{"formula": "bulk crystalline GaF₃", "sg": "R-3c", "case": "etch reaction GaF3(s) + 3 CH3SH(g) → Ga(SCH3)3(g) + 3 HF(g)", "xc": "ωB97M-V//r2SCAN+rVV10", "remark": "only r2SCAN+rVV10 has a lab check's verdict", "overall reaction energy per atom removed [eV]": 2.32}
{"formula": "(001) SnF₄ surface", "case": "reaction Sn* + 4 F* + 2 PEt3(g) → Sn vacancy + SnF4(PEt3)2(g) at a top Sn atom (originally bonded to 6 F), A = 1.65 nm² per surface cell", "xc": "HSE06-D3(BJ)//r2SCAN+rVV10", "remark": "not checked against measurements", "overall reaction energy per atom removed [eV]": 1.16}
{"formula": "bulk crystalline Al₂O₃", "sg": "R-3c", "case": "etch reaction 1/2 Al2O3(s) + 3 iPrOH(g) → Al(OiPr)3(g) + 1.5 H2O(g)", "xc": "rev-vdW-DF2//r2SCAN+rVV10", "remark": "only r2SCAN+rVV10 has a lab check's verdict", "overall reaction energy per atom removed [eV]": 2.08}
{"formula": "five-coordinate site of α-AlF₃(011̄2)", "case": "reaction Al* + 3 F* + 2 CH3COOH(g) → Al vacancy + AlF(CH3COO)2(g) + 2 HF(g) at a top Al atom (originally bonded to 5 F), A = 1.92 nm² per surface cell", "xc": "ωB97M-V//r2SCAN+rVV10", "remark": "r2SCAN+rVV10 missed its lab check on which materials etch", "overall reaction energy per atom removed [eV]": 5.04}
{"formula": "CdF2(111)", "case": "reaction Cd* + 2 F* + pyridine(g) → Cd vacancy + CdF2(py)(g) (py = pyridine) at a top Cd atom (originally bonded to 7 F), 1.50 nm² cell", "xc": "r2SCAN+rVV10", "remark": "not checked against measurements", "overall reaction energy per atom removed [eV]": 3.78}
{"formula": "fluorinated monoclinic ZrO2(-111), with 18.0 F per nm²", "case": "reaction Zr* + 4 F* + 3 HCOOH(g) → Zr vacancy + ZrF(HCOO)3(g) + 3 HF(g) at a top Zr atom (originally bonded to 6 F; already out on the surface, 6.4 Å from its lattice site), in a rebuilt form of the surface, 1.33 nm² cell", "xc": "RPBE//r2SCAN+rVV10", "remark": "r2SCAN+rVV10 missed its lab check on which materials etch; the surface has many rebuilt forms, and lower ones may exist; the surface is metastable, as it has a lower form", "overall reaction energy per atom removed [eV]": 2.20}
{"formula": "HfF4(-111)", "case": "reaction Hf* + 4 F* + 4 Hacac(g) → Hf vacancy + Hf(acac)4(g) + 4 HF(g) at a top Hf atom (originally bonded to 6 F), 1.78 nm² cell", "xc": "r2SCAN+rVV10", "remark": "this method missed its lab check on which materials etch", "overall reaction energy per atom removed [eV]": 2.92}